Calculated properties

| compound | system | functional | remark | result |
|---|---|---|---|---|
| gas-phase dissociative ionization e⁻ + Pd(allyl)(OH) → Pd(OH) + allyl⁺ + 2 e⁻ | - | r2SCAN-D4//ωB97X-D3(BJ) | not checked against measurements | 0 K thermochemical threshold energy 11.26 eV |
| Ru(C2H5)(CO)2* → Ru(C2H5)(CO)* + CO* on Ru(10-11) | - | rev-vdW-DF2 | - | breaking Ru-C bond distance at the TS 2.79 angstrom; absolute value of the transition-state imaginary frequency, frozen slab 69 cm⁻¹; q_ads(TS), net Bader charge -0.72 e; zero-point energy correction to the forward activation energy -0.02 eV |
| isolated system of two neutral titanium atoms | energy: CM frame, scattering: classical, potential: repulsive part, state: lowest found | scalar-relativistic CCSD(T) | not checked against measurements; less sure, as one determinant describes the pair poorly | MTCS at 100 eV 3.09 Å²; MTCS at 300 eV 1.84 Å²; MTCS at 1000 eV 0.973 Å²; MTCS at 3000 eV 0.460 Å² |
| GaAs | N-H pair (N_As–H_i), charge +1, C3v symmetry, local vibrational mode: the highest of 4, mainly a stretch of N-H | r2SCAN | - | single-mode anharmonic fundamental ν01 3155 cm⁻¹; anharmonic v = 0 → 2 transition wavenumber 6137 cm⁻¹; anharmonically corrected fundamental band position after H-to-D exchange 2337 cm⁻¹; anharmonic H/D frequency ratio 1.350; relative frequency shift due to anharmonicity Δν_anh/ν_harm -4.9 % |
| gaseous Mg(NMe2) | name: (dimethylamido)magnesium | B2GP-PLYP-D3(BJ)//ωB97X-D3(BJ) | not checked against measurements; a ground state's spin is unsure | adiabatic ionization energy 6.86 eV |
| amorphous In-Ga-Zn-O (In:Ga:Zn = 1:1:2) | Ga atom (bonded to 4 O; 3.47 Å from the defect) at interstitial H (charge +1; as a hydroxyl; nearest metals Zn at 2.6 Å, In at 2.6 Å, In at 2.8 Å, Zn at 2.8 Å and Ga at 3.0 Å) | r2SCAN | not checked against measurements; a learned potential made the glass; without the cell's charged background, about 0.2 eV higher per unit of positive charge; with the core hole its sign may differ | initial-state chemical shift of the Ga 1s binding energy from its mean in the defect-free film -0.11 eV; Ga 1s BE shift (initial state only, same atom, defective minus pristine) -0.17 eV |
| amorphous gallium zinc oxide with an atomic Ga:Zn ratio of 1:5 | Zn atom (neighbours O at 1.92, 1.95, 1.95 and 2.18 Å; nearest metal Zn at 2.84 Å; 3.42 Å from the defect) at an O vacancy (charge +2; the missing O was bonded to 4 Zn; nearest metals Zn at 2.3 Å, Zn at 2.7 Å, Zn at 2.8 Å, Zn at 3.4 Å and Zn at 3.7 Å) | r2SCAN ΔSCF | not checked against measurements; a learned potential made the glass; without the cell's charged background, about 0.2 eV higher per unit of positive charge | Zn 2p binding energy relative to the average for zinc in the defect-free film -0.13 eV |
| hydroxylated α-cristobalite SiO2(101) with 4.9 single silanols per nm² | reaction O-HfCl3* + H2Se → O-HfCl2(SeH)* + HCl (co-reactant's ligand exchange; following O-H* + HfCl4 → O-HfCl3* + HCl; the grafted Hf is bonded to one O and one OH of the surface), in-plane supercell area 1.63 nm² | transition-state theory on rev-vdW-DF2//r2SCAN+rVV10 | r2SCAN+rVV10 missed its lab check on barriers; a lower path may exist; the products lie above the transition state | log₁₀ of the rate of crossing the barrier from the gas, per free site, in s⁻¹, at p = 1 Torr and T = 100 °C -4.7; log₁₀ of the rate of crossing the barrier from the gas, per free site, in s⁻¹, at p = 1 Torr and T = 200 °C -3.4; log₁₀ of the rate of crossing the barrier from the gas, per free site, in s⁻¹, at p = 1 Torr and T = 300 °C -2.6; log₁₀ of the rate of crossing the barrier from the gas, per free site, in s⁻¹, at p = 1 Torr and T = 400 °C -1.9; log10[k(100 °C)/s⁻¹], starting from the adsorbed state 1.1; log10[k(200 °C)/s⁻¹], starting from the adsorbed state 3.4 |
| amorphous In-Ga-Zn-O (In:Ga:Zn = 2:2:1) | Ga atom (bonded to 4 O; 2.43 Å from the defect) at interstitial H (charge -1; as a hydroxyl; nearest metals Zn at 2.3 Å, Ga at 2.4 Å, Ga at 2.4 Å, In at 2.8 Å and In at 2.9 Å) | r2SCAN | such values missed their lab check; a learned potential made the glass; it may ionize in a larger cell; metals trap two of the electrons, and in HSE06 such forms are almost never as stable as charge +1 | ⁷¹Ga NMR quadrupolar coupling parameter C_Q 16.7 MHz; asymmetry parameter η of the electric field gradient tensor 0.23 |
| low-density a-InGaZnO4 model with ρ = 5.24 g·cm⁻³ | O atom (bonded to 2 In, 1 Ga and 1 Zn; to 1 In, 1 Ga and 1 Zn without the defect; 2.88 Å from the defect) at interstitial H (charge -1; as H on metal; nearest metals In at 1.7 Å, Ga at 2.7 Å, Zn at 3.0 Å, Zn at 3.3 Å and Ga at 3.5 Å) | LAK on r2SCAN geometries | such values missed their lab check; a learned potential made the glass; usually not the lowest form at this charge | electric quadrupole coupling constant C_Q of the O-17 nucleus 3.17 MHz |
| amorphous In-Ga-Zn-O (In:Ga:Zn = 3:1:2) | In atom (bonded to 6 O at 2.18 to 2.30 Å), undefected host, quenched structure no. 2 | r2SCAN | such values missed their lab check, which had only other elements; a learned potential made the glass | ¹¹⁵In quadrupolar coupling constant C_Q -67 MHz; asymmetry parameter η of the electric field gradient tensor 0.45 |
| CH3Cl adsorbed on Mo(111) | - | rev-vdW-DF2 | - | d(Cl_ads–Mo_surf), shortest 2.61 angstrom; r(C–H) within the adsorbate 1.09 angstrom; r(C–Cl) within the adsorbate 1.82 angstrom |